Ca₆MgZrIr in P4/nmm was studied in r2SCAN meta-GGA (remark: the magnetic order is undecided), where its maximum local moment m_max equals 0.09 μB, its magnetisation μ0M equals 0.02 T and its magnitude of the spin polarization at the Fermi level equals 21 %. BaPt3 in R-3m was studied in r2SCAN meta-GGA, where its formation energy from the elements equals -0.72 eV per atom. TlGeTe2 in I4/mcm was studied in r²SCAN+rVV10, where its density ρ equals 7.17 g/cm3, its decomposition energy (negative if stable) equals 22 meV atom⁻¹, its cohesive energy Ec equals 3.04 eV per atom and its DOS at EF equals 0.26 per eV per atom. Within r2SCAN meta-GGA, HfTaMn₃Co₅Sb₅ in R3m (remark: the magnetic order is undecided) is found to have a total magnetic moment per atom of 0.67 μB per atom.